Computed values

With RPBE//rev-vdW-DF2, we obtain for Zn(C2H5)(acac)* → Zn(C2H5)* + acac* on Pt(111) (acac: acetylacetonate) an apparent activation barrier, referenced to the gas-phase reactant of 0.14 eV.
With rev-vdW-DF2, we obtain for the reaction Ru(chd)(CO)3* → Ru(chd)(CO)2* + CO* on Ru(10-15) precovered with 5.9 CO per nm² (1.69 nm² cell, chd: 1,3-cyclohexadiene) (remark: this method missed its lab check on clean surfaces' barriers; any barrier to entering the layer is left out) an apparent activation barrier, referenced to the gas-phase reactant of -3.77 eV.
Calculations on the surface reaction CH3CH(CH3)OH(ads) → CH3CH(CH2)OH(ads) + H(ads) on Cp-covered Rh(111) (1.9 Cp nm⁻²) (periodic surface cell of 1.57 square nanometres) with rev-vdW-DF2 (remark: this method missed its lab check on clean surfaces' barriers; any barrier to entering the layer is left out) yield an apparent activation barrier, referenced to the gas-phase reactant of 0.02 eV.
With r2SCAN+rVV10//rev-vdW-DF2, we obtain for the reaction (CH3)2NNH2* → N(CH3)2* + NH2* on Mo(110) precovered with 2.3 acac per nm² (1.75 nm² cell, acac: acetylacetonate) (remark: the same calculation in rev-vdW-DF2 missed its lab check on clean surfaces' barriers; the layer has a lower arrangement that the search missed; any barrier to entering the layer is left out) an apparent activation barrier, referenced to the gas-phase reactant of -0.86 eV.
With rev-vdW-DF2, we obtain for the reaction Co(CO)3(NO)* → Co(CO)3* + NO* on Si-terminated CoSi2(111) precovered with 5.4 N per nm² (1.12 nm² cell) (remark: this method missed its lab check on clean surfaces' barriers; the layer has a lower arrangement that the search missed; the barrier may be too high, as the path starts above the reactants' lowest state; the saddle has no imaginary mode on a rigid slab; the surface itself rearranges; the layer rearranges into a higher form than its reference, and a lower one may exist; may include a further rebuilding of the surface; the layer is metastable) an apparent activation barrier, referenced to the gas-phase reactant of -0.98 eV.
Calculations on H transfer to the surface (SiH3N(CH3)2* → SiH2N(CH3)2* + H*) on the Si-terminated Mo3Si(110) slab with a preadsorbed Mo layer of 17.7 atoms nm⁻² (periodic surface cell of 1.35 square nanometres) with rev-vdW-DF2 (remark: this method missed its lab check on clean surfaces' barriers; the saddle is mainly another motion than the bond's breaking) yield an apparent activation barrier, referenced to the gas-phase reactant of -3.15 eV and a transition-state destabilization relative to the clean surface, both energies referenced to the gas (positive = less stable) of -1.02 eV.
Calculations on SiH2Br2* → SiH2Br* + Br* on the Si/Ti-terminated C54-TiSi2(131) surface (lattice parameters a < b < c) with r2SCAN+rVV10//rev-vdW-DF2 (remark: the same calculation in rev-vdW-DF2 missed its lab check; it probably has a faster way to split) yield an apparent activation barrier, referenced to the gas-phase reactant of -1.90 eV.
With r2SCAN+rVV10//rev-vdW-DF2, we obtain for the reaction HI* → H* + I* on Al-terminated γ-TiAl(110) precovered with 7.3 I per nm² (periodic surface cell of 1.37 square nanometres) (remark: the same calculation in rev-vdW-DF2 missed its lab check on clean surfaces' barriers; the layer has a lower arrangement that the search missed; the surface itself rearranges; counts from the reactant's rearranged layer; the search may have missed a lower arrangement of the layer; may include a further rebuilding of the surface; the slab's lower magnetic state isn't used) an apparent activation barrier, referenced to the gas-phase reactant of 0.17 eV.
Calculations on the elementary step Al(CH3)3* → Al(CH3)2* + CH3* over the Al termination of Al3Ta(110) in the presence of preadsorbed bromine (7.2 atoms/nm²) (periodic surface cell of 1.4 square nanometres) with optB88-vdW//rev-vdW-DF2 (remark: the same calculation in rev-vdW-DF2 missed its lab check on clean surfaces' barriers; the layer has a lower arrangement that the search missed; the surface itself rearranges; counts from the reactant's rearranged layer; may include a further rebuilding of the surface; any barrier to entering the layer is left out) yield an apparent activation barrier, referenced to the gas-phase reactant of -0.21 eV.
Calculations on the reaction Cu(P(CH3)3)(Cp)* → Cu(Cp)* + P(CH3)3* on Al-terminated θ-CuAl2(001) precovered with 6.0 C2H5 per nm² (periodic surface cell of 1.83 square nanometres) with optB88-vdW//rev-vdW-DF2 (remark: the same calculation in rev-vdW-DF2 missed its lab check on clean surfaces' barriers; the surface itself rearranges; the layer rearranges into a higher form than its reference, and a lower one may exist; the search may have missed a lower arrangement of the layer; getting through the layer probably has a higher barrier) yield an apparent activation barrier, referenced to the gas-phase reactant of 0.97 eV.
With rev-vdW-DF2, we obtain for the reaction SiH3Cl* → SiH3* + Cl* on Si-terminated tetragonal WSi2(112) precovered with 9.6 CO per nm² (1.24 nm² cell) (remark: this method missed its lab check on clean surfaces' barriers; the layer has a lower arrangement that the search missed; the surface itself rearranges; counts from the reactant's rearranged layer; the top may be too high, as its layer is in a higher form than the reactant's; the search may have missed a lower arrangement of the layer; may include a further rebuilding of the surface; the layer is metastable) an apparent activation barrier, referenced to the gas-phase reactant of 1.05 eV.
Calculations on the reaction SiH3N(CH3)2* → N(CH3)2* + SiH3* on Si-terminated MnP-type RhSi(011) (axes b < a < c) precovered with 10.1 F per nm² (periodic surface cell of 1.58 square nanometres) with RPBE//rev-vdW-DF2 (remark: the layer has a lower arrangement that the search missed; the barrier may be far too high, as the path may not begin at the reactant's lowest pose; the surface itself rearranges; counts from the reactant's rearranged layer; the top may be too high, as its layer is in a higher form than the reactant's; may include a further rebuilding of the surface; any barrier to entering the layer is left out; only an estimate, as no saddle converged; further bonds break past the saddle) yield an apparent activation barrier, referenced to the gas-phase reactant of 0.64 eV.
With optB88-vdW//rev-vdW-DF2, we obtain for SiH2Cl2(ads) → SiHCl2(ads) + H(ads) on Si-terminated NiSi2(111), PF3-precovered at 1.7 nm⁻² (periodic surface cell of 1.15 square nanometres) (remark: the same calculation in rev-vdW-DF2 missed its lab check on clean surfaces' barriers) an apparent activation barrier, referenced to the gas-phase reactant of -0.02 eV and a transition-state destabilization relative to the clean surface, both energies referenced to the gas (positive = less stable) of -0.12 eV.
Calculations on the reaction CH3OH* → CH2OH* + H* on Ir(111) precovered with 2.9 PF3 per nm² (1.03 nm² cell) with rev-vdW-DF2 (remark: this method missed its lab check on clean surfaces' barriers; any barrier to entering the layer is left out) yield an apparent activation barrier, referenced to the gas-phase reactant of 0.00 eV.
Calculations on the reaction Ni(Me-amd)2* → Ni(CH3NC(CH3)NCH2)(Me-amd)* + H* on Al/Ni-terminated NiAl(110) precovered with 7.3 CH3 per nm² (1.64 nm² cell, Me-amd: N,N'-dimethylacetamidinate) with RPBE//rev-vdW-DF2 (remark: the barrier may be far too high, as the path may not begin at the reactant's lowest pose; the surface itself rearranges; the layer rearranges into a higher form than its reference, and a lower one may exist) yield an apparent activation barrier, referenced to the gas-phase reactant of 4.45 eV.
Calculations on the reaction Al(EtCp)(CH3)2* → Al(EtCp)(CH3)* + CH3* on Al/Ru-terminated RuAl(110) with r2SCAN+rVV10//rev-vdW-DF2 (remark: the same calculation in rev-vdW-DF2 missed its lab check; the slab's lower magnetic state isn't used) yield an apparent activation barrier, referenced to the gas-phase reactant of -3.45 eV.
With r2SCAN+rVV10//rev-vdW-DF2, we obtain for the reaction SiH3OC(CH3)(CHC(CH3)(O))* → SiH2OC(CH3)(CHC(CH3)(O))* + H* on Ni/Si-terminated NiSi(010) (axes b < a < c) (remark: the same calculation in rev-vdW-DF2 missed its lab check; the barrier may be too low, as DFT didn't follow the whole path) an apparent activation barrier, referenced to the gas-phase reactant of -3.53 eV.
Calculations on the reaction SiH2I2* → SiH2I* + I* on Si-terminated NbSi2(10-12) precovered with 9.1 Cl per nm² (1.53 nm² cell) with RPBE//rev-vdW-DF2 (remark: the layer has a lower arrangement that the search missed; the surface itself rearranges; counts from the reactant's rearranged layer; the top may be too high, as its layer is in a higher form than the reactant's; the search may have missed a lower arrangement of the layer; may include a further rebuilding of the surface) yield an apparent activation barrier, referenced to the gas-phase reactant of 4.31 eV.
Calculations on the elementary step SiH3CH3* → CH3* + SiH3* over the Si termination of TaSi2(10-12) in the presence of preadsorbed tantalum (17.7 atoms/nm²) (periodic surface cell of 1.53 square nanometres) with RPBE//rev-vdW-DF2 (remark: the layer has a lower arrangement that the search missed; the barrier may be too high, as the path starts above the reactants' lowest state) yield an apparent activation barrier, referenced to the gas-phase reactant of -1.41 eV.
With r2SCAN+rVV10//rev-vdW-DF2, we obtain for the reaction CH3CHCH2* → CH2CHCH2* + H* on Si-terminated IrSi(011) (axes b < a < c) precovered with 15.3 Si per nm² (1.57 nm² cell) (remark: the same calculation in rev-vdW-DF2 missed its lab check on clean surfaces' barriers; the barrier may be too high, as the path starts above the reactants' lowest state; the layer is metastable) an apparent activation barrier, referenced to the gas-phase reactant of -0.23 eV and a transition-state destabilization relative to the clean surface, both energies referenced to the gas (positive = less stable) of 0.44 eV.
With r2SCAN+rVV10//rev-vdW-DF2, we obtain for Si3H8* → SiH3SiH2* + SiH3* on silicon-terminated tetragonal MoSi2(112) with 8.1 preadsorbed Cl/nm² (periodic surface cell of 1.24 square nanometres) (remark: the same calculation in rev-vdW-DF2 missed its lab check on clean surfaces' barriers; the layer has a lower arrangement that the search missed; the surface itself rearranges; the layer rearranges into a higher form than its reference, and a lower one may exist; may include a further rebuilding of the surface; DFT didn't follow the whole path) an apparent activation barrier, referenced to the gas-phase reactant of 2.45 eV and a transition-state destabilization relative to the clean surface, both energies referenced to the gas (positive = less stable) of 2.48 eV.
Calculations on the reaction AlCpI2* → AlI2* + (Cp)* on Al-terminated Ni2Al3(10-11) with r2SCAN+rVV10//rev-vdW-DF2 (remark: the same calculation in rev-vdW-DF2 missed its lab check) yield an apparent activation barrier, referenced to the gas-phase reactant of -2.34 eV.
With RPBE//rev-vdW-DF2, we obtain for the reaction Si3H8* → SiH3SiH2SiH2* + H* on Co/Si-terminated CoSi(100) precovered with 3.4 CO per nm² (1.17 nm² cell) (remark: the top lies below the separated reactants or products) an apparent activation barrier, referenced to the gas-phase reactant of -0.95 eV.
Calculations on the reaction AlI3* → AlI2* + I* on Al-terminated Al3Ti(110) precovered with 3.6 CH3CH(CH3)O per nm² (1.4 nm² cell) with RPBE//rev-vdW-DF2 (remark: the saddle has no imaginary mode on a rigid slab; the layer rearranges into a higher form than its reference, and a lower one may exist; any barrier to entering the layer is left out; the top lies below the separated reactants or products) yield an apparent activation barrier, referenced to the gas-phase reactant of 1.66 eV.